We ran r²SCAN on rhombohedral F<sub>6</sub>PbZn (R-3) and found that its root-mean-square displacement of Pb along one axis at 298 K is 0.098 angstrom, its root-mean-square displacement of Zn along one axis at 298 K is 0.106 angstrom and its root-mean-square displacement of F along one axis at 298 K is 0.133 angstrom.
We ran r²SCAN on trigonal BaO<sub>6</sub>SbTa (P-31c) and found that its root-mean-square displacement of Ba along one axis at 298 K is 0.104 angstrom, its root-mean-square displacement of Ta along one axis at 298 K is 0.083 angstrom, its root-mean-square displacement of Sb along one axis at 298 K is 0.076 angstrom and its root-mean-square displacement of O along one axis at 298 K is 0.100 angstrom.
When LiDyO2 (Pnma) is calculated with r²SCAN, the root-mean-square displacement of Li along one axis at 298 K is 0.115 angstrom, the root-mean-square displacement of Dy along one axis at 298 K is 0.066 angstrom and the root-mean-square displacement of O along one axis at 298 K is 0.078 angstrom.
When Zr5Sb3S (P63/mcm) is calculated with r²SCAN, the root-mean-square displacement of Zr along one axis at 298 K is 0.078 angstrom, the root-mean-square displacement of Sb along one axis at 298 K is 0.075 angstrom and the root-mean-square displacement of S along one axis at 298 K is 0.080 angstrom.
When tetragonal CoGaGe (P4/nmm) is calculated with r²SCAN, the root-mean-square displacement of Co along one axis at 298 K is 0.072 angstrom, the root-mean-square displacement of Ga along one axis at 298 K is 0.076 angstrom and the root-mean-square displacement of Ge along one axis at 298 K is 0.070 angstrom.
We ran r2SCAN+rVV10 on tetragonal AlCuIn<sub>4</sub>Se<sub>8</sub> (P-42m) and found that its root-mean-square displacement of Cu along one axis at 298 K is 0.159 angstrom, its root-mean-square displacement of In along one axis at 298 K is 0.116 angstrom, its root-mean-square displacement of Al along one axis at 298 K is 0.111 angstrom and its root-mean-square displacement of Se along one axis at 298 K is 0.117 angstrom.
We ran r²SCAN on tetragonal BiGaO<sub>6</sub>Ru (P4<sub>2</sub>nm) and found that its root-mean-square displacement of Bi along one axis at 298 K is 0.058 angstrom, its root-mean-square displacement of Ga along one axis at 298 K is 0.064 angstrom, its root-mean-square displacement of Ru along one axis at 298 K is 0.051 angstrom and its root-mean-square displacement of O along one axis at 298 K is 0.077 angstrom.
We ran r2SCAN+U on Ca2TaWO6 (P21/c) and found that its root-mean-square displacement of Ca along one axis at 298 K is 0.083 angstrom, its root-mean-square displacement of Ta along one axis at 298 K is 0.054 angstrom, its root-mean-square displacement of W along one axis at 298 K is 0.052 angstrom and its root-mean-square displacement of O along one axis at 298 K is 0.082 angstrom.
We ran r2SCAN+rVV10 on KZnAs (P63/mmc) and found that its root-mean-square displacement of K along one axis at 298 K is 0.132 angstrom, its root-mean-square displacement of Zn along one axis at 298 K is 0.104 angstrom and its root-mean-square displacement of As along one axis at 298 K is 0.112 angstrom.
We ran r²SCAN on monoclinic nickel diphosphide and found that its root-mean-square displacement of Ni along one axis at 298 K is 0.073 angstrom and its root-mean-square displacement of P along one axis at 298 K is 0.069 angstrom.
We ran r²SCAN on Ti5B6 (Cmmm) and found that its root-mean-square displacement of Ti along one axis at 298 K is 0.049 angstrom and its root-mean-square displacement of B along one axis at 298 K is 0.060 angstrom.
We ran r²SCAN on tetragonal CdMgO<sub>4</sub>Zn<sub>2</sub> (I-42m) and found that its root-mean-square displacement of Mg along one axis at 298 K is 0.087 angstrom, its root-mean-square displacement of Cd along one axis at 298 K is 0.100 angstrom, its root-mean-square displacement of Zn along one axis at 298 K is 0.093 angstrom and its root-mean-square displacement of O along one axis at 298 K is 0.092 angstrom.